First-principles data

Calculations on Th5CdAs4 (R3m) with r²SCAN+rVV10 yield a V/N of 28 Å3/atom.
Calculations on Cu2RuO5 (P1) with r²SCAN yield a V/N of 10 Å3/atom.
Calculations on KTlBiF6 (P21/c) with r²SCAN yield a V/N of 17 Å3/atom.
Calculations on CaMo4Au2 (I4/mmm) with r²SCAN yield a V/N of 19 Å3/atom.